Simulation summary

compound	space group	system	functional	remark	result	experimental value
tetragonal MnFeCo	I4mm	-2% uniaxial strain along [100]	PBE	-	density of states within about 0.2 eV of the Fermi level 1.170 states/eV per atom; mean Fermi velocity 2.807 10⁵ m/s; spin polarisation near the Fermi level 34.96 %; largest spin moment on one atom 2.331 μB	-
hexagonal FeTe	P63/mmc	+1% uniaxial strain along [0001]	PBEsol	-	density of states within about 0.2 eV of the Fermi level 0.855 states/eV per atom; mean Fermi velocity 3.432 10⁵ m/s; spin polarisation near the Fermi level -9.91 %; largest spin moment on one atom 1.496 μB; energy relative to the unstrained cell 0.985 meV/atom; uniaxial stress, positive in tension 1.757 GPa	unstrained FeTe (P4/nmm): ordered moment 2.3 μB (for Fe, approximate)
tetragonal ZnFeSe2	P-4m2	-	rev-vdW-DF2	not the ground state	density of states within about 0.2 eV of the Fermi level 0.878 states/eV per atom; mean Fermi velocity 1.462 10⁵ m/s; spin polarisation near the Fermi level -75.59 %; largest spin moment on one atom 3.185 μB	-
Mn2As	P4/nmm	-	r2SCAN	-	density of states within about 0.2 eV of the Fermi level 0.521 states/eV per atom; spin polarisation near the Fermi level -11.46 %; largest spin moment on one atom 3.963 μB	ordered moment 3.7 μB (for Mn, site I, neutron diffraction)